Cu substituting for Al at the Σ5 (310)[001] symmetric tilt grain boundary in L12 Al3Sc, substituting for Al 1.9 Å from the boundary plane, one solute atom per 1.06 nm²; r2SCAN (remark: not checked against measurements); segregation energy from substitutional solution in the Al<sub>3</sub>Sc bulk (negative when the solute is bound): -0.32 eV